Computed values

1. ordered Hf0.5Zr0.5O2 in Pc, no. 7, Y_Hf–Mg_Hf complex, polar orthorhombic phase, Hf and Zr in alternate (001) planes, charge 0, spin 1/2, about C1 symmetry, nucleus: Hf with 8 O at 2.04 to 2.63 Å, 2.63 Å from the atom with the most spin: r²SCAN on HSE06 geometries (remark: a lower, rearranged state exists; the isotropic part lacks core polarization) isotropic ¹⁷⁷Hf hyperfine coupling a -9.31 MHz, axial ¹⁷⁷Hf hyperfine coupling b (A∥ = a + 2b) -0.40 MHz
2. o-HfO2 in Pca21, no. 29, La_Hf–F_O complex, charge -1, spin 1/2, on the O site with 3 Hf at a mean 2.10 Å, about C1 symmetry, nucleus: Hf with 7 O at 2.03 to 2.26 Å, 5.74 Å from the atom with the most spin: DD-PBE0 on HSE06 geometries (remark: hardly checked against measurements for such a metal; this charge is never the stable one; the electron may be partly the host's own; the orbital term is left out, and may be large; the isotropic part lacks core polarization) isotropic ¹⁷⁷Hf hyperfine coupling a 15.6 MHz, axial ¹⁷⁷Hf hyperfine coupling b (A∥ = a + 2b) 0.42 MHz